According to DFT-HSE06, monoclinic TiSeTe (C2/m) has a computed band gap of 0.00 eV.

According to DFT-r2SCAN, rhombohedral AlIn$_2$ScN$_4$ (R$\bar{3}$m) (+2.4% biaxial strain in the (0001) plane) has a computed band gap of 1.99 eV.

According to GW (G0W0 from r2SCAN), ZnTe (P6422) has a computed band gap of 1.41 eV. Measurements on ZnTe (cubic, F-43m) find a band gap of 2.26 eV (300 K).

According to DFT (LDA), V3Mo3Sn2 (R32) (on the lattice of V3Mo3Ge2) has a computed band gap of 0.00 eV.

At the HISS level, hexagonal PdYAs (P6$_3$mc) shows a computed band gap of 0.00 eV.

According to DFT-HSE06, trigonal AgPdV$_2$S$_4$ (P$\bar{3}$m1) has a computed band gap of 0.00 eV.

At the GLLB-SC level, rhombohedral Sc$_2$SbAsO$_6$ (R3m) (-0.8% biaxial strain in the (10-10) plane) shows a computed band gap of 6.38 eV.

At the DFT-HSE06 level, trigonal AlGaInN$_3$ (P3m1) (-3% biaxial strain in the (11-20) plane, other dimensions held) shows a computed band gap of 2.18 eV.

At the HISS level, tetragonal SnSiO$_4$ (I4$_1$/a) shows a computed band gap of 5.12 eV.

According to DFT-HSE06, orthorhombic SnTa$_3$ (Cmmm) has a computed band gap of 0.00 eV. Experiment gives SnTa3 (A15, Pm-3n) a band gap of 0 eV (a metal, no gap).

According to DD-RSH-CAM, trigonal ScRbSe$_2$ (P$\bar{3}$m1) has a computed band gap of 2.90 eV.

At the optB88-vdW level, double perovskite TaAlSr$_2$O$_6$ (+2% biaxial strain in the (110) plane) shows a computed band gap of 3.52 eV.

According to optB88-vdW, orthorhombic In$_5$Sb$_3$Te$_3$ (Pmm2) has a computed band gap of 0.00 eV.

According to DFT-HSE06, tetragonal Al$_3$GaIn$_4$P$_8$ (P$\bar{4}$m2) has a computed band gap of 2.28 eV.

At the DFT-PBEsol level, tetragonal CuPdAsS (P4/nmm) shows a computed band gap of 0.00 eV.

According to r2SCAN+D3(BJ)-ATM, monoclinic In$_2$Y$_2$SeS$_5$ (Cm) has a computed band gap of 1.03 eV.

According to OFR2, Cr4AlInB4 (C2/m) has a computed band gap of 0.00 eV.

At the BEEF-vdW level, trigonal ZrHf$_3$S$_5$Te$_3$ (P3m1) shows a computed band gap of 0.00 eV.

At the HISS level, orthorhombic PdBaSi$_3$ (Fmm2) shows a computed band gap of 0.00 eV.

At the DFT-HSE06 level, tetragonal SnSr$_4$Te$_5$ (I4/mmm) shows a computed band gap of 1.21 eV.

According to DFT-HSE06, CrRh2 (P63/mmc) (+1% biaxial strain in the (11-20) plane) has a computed band gap of 0.00 eV.

According to DFT-HSE06, trigonal Pb$_4$SiGe$_3$ (P3m1) has a computed band gap of 0.00 eV.

At the rMGGAC level, BaSrCdSb2 (Cm) shows a computed band gap of 1.21 eV.

According to DFT (LDA), Ga3AlPAs3 (R3m) (-2.4% biaxial strain in the (11-20) plane) (remark: doubtful: the result may owe much to the strain of another method's geometry) has a computed band gap of 0.79 eV.